{"formula": "ordered W0.5Mo0.5Si2", "sg": "Cmme, No. 67", "case": "(110) slab, 3.9 Å film", "xc": "GGA-PBEsol", "density of states within about 0.2 eV of the Fermi level [states/eV per atom]": 0.682}
{"formula": "ClNa3O", "sg": "Pm-3m, No. 221", "case": "Li(Na) defect, 1 in 24", "xc": "GGA-PBEsol", "substitution energy [eV]": -0.53}
{"formula": "Cd2ZnTe3", "sg": "I-4m2", "xc": "HSE06@PBE", "calculated smallest direct gap [eV]": 1.384}
{"formula": "BN", "case": "sheet", "xc": "PBE+D3", "ionization energy [eV]": 5.80}
{"formula": "Fe2IrNi", "sg": "P4/mmm, No. 123", "xc": "GGA-PBE", "remark": "doubtful: the average over energy may be far from the value at the Fermi level itself, and can even change the other way", "density of states within about 0.4 eV of the Fermi level [states/eV per atom]": 1.218, "spin polarisation near the Fermi level [%]": -30.47}
{"formula": "TaW3Ge4Si4", "sg": "Cm", "xc": "GGA-PBEsol", "formation energy [eV per atom]": -0.27}
{"formula": "ordered AlAs0.5Sb0.5", "sg": "P-4m2, No. 115", "case": "(100) slab, 14.8 Å film", "xc": "GGA-PBE", "calculated band gap [eV]": 0.53}
{"formula": "HfPtSe2Te2", "sg": "P3m1", "case": "neutral Te interstitial, 24-atom cell, from the pure elements", "xc": "DFT-LDA", "remark": "doubtful: it includes the strain energy of another functional's geometry", "formation energy [eV]": 1.49}